formula & space group & case & method & remark & net spin moment [μB/atom] \\
\hline
TiMn2Te6 & P-3m1, #164 & - & rev-vdW-DF2 & - & 0.59 \\
FeNiF6 & R-3, #148 & 8 GPa & r²SCAN & - & 0.75 \\
Fr2Ni2Br3Cl3 & R-3m & on the lattice of Fr2Pd2Br3Cl3 & HSE & - & 0.40 \\
SrCr2O5 & P21/m, #11 & lattice parameters set to SrV2O5 values & LDA & - & 0.06 \\
Y2CoWO6 & R-3, #148 & FM state & r²SCAN-L & - & 0.30 \\
CaCoNiGe2 & I-4m2, #119 & (001) in-plane biaxial strain of -3%, no out-of-plane cell relaxation & LDA & - & 0.00 \\
Sr2NiO3Cl & P4/nmm, #129 & - & rMGGAC & - & 0.14 \\
Zr8Ir5RhMn2 & Cm, #8 & - & r²SCAN & - & 0.39 \\
Na2MnS2 & Ibam, #72 & - & HSE & not the ground state & 1.00 \\
Sr4CrFeO6 & C2/m, #12 & [001] axis strained uniaxially by +1.6% & HSE & - & 0.00 \\
Sc6CrIr5 & Immm, #71 & 6 GPa & GGA-PBEsol & - & 0.23 \\
WTi5Al2 & P-4m2 & - & r²SCAN+D3(BJ) & - & 0.27 \\
LaFeC2 & Cc & - & HSE & - & 0.37 \\
LiLa2FeO6 & R-3 & +1.5% uniaxial strain along [0001], other dimensions held & mBJ & not the ground state & 0.30 \\
Ag4Co & Ibam, #72 & - & GGA-PBEsol & - & 0.32 \\
Ni2Cu4Al & R3m, #160 & biaxially strained by -0.8% in the (0001) plane & GGA-PBEsol & - & 0.04 \\